According to GGA-PBE, a neutral Si antisite on the Ge site (Si$_{Ge}$) (site 5 of 5) in SnGe$_5$Si$_2$ in P3m1 (32-atom cell) has a density of states within about 0.4 eV of the Fermi level of 0.079 states/eV per atom.
According to GGA-PBEsol, L12 Fe3Pt in Pm-3m has a lattice constant a of 3.672 Å, a density of 12.16 g/cm³, a mean distance to the nearest neighbour of 2.597 Å and a shortest distance between two atoms of 2.597 Å. As measured, Fe3Pt (Pm-3m) has a = 3.727 Å (Cu3Au type (L1_2)).
According to revPBE, intermetallic Ni$_6$CuIn$_5$ in Pmm2 (remark: doubtful: it includes the strain energy of another functional's geometry) has an energy of formation of -0.10 eV per atom.
At the r2SCAN meta-GGA level, the (11$\bar{2}$0) surface plane of molybdenum chromium nitride (Mo$_3$CrN$_4$) in P$\bar{6}$m2 (7.0 Å film) (remark: doubtful) shows a surface energy of 2.47 J/m².